Calculated properties

Zn3GaAlO6 (R3m)
functional: GGA-PBEsol
elastic Debye temperature: 459.9 K

CsRb₂Br₃ (#164)
functional: N12
elastic Debye temperature: 125.0 K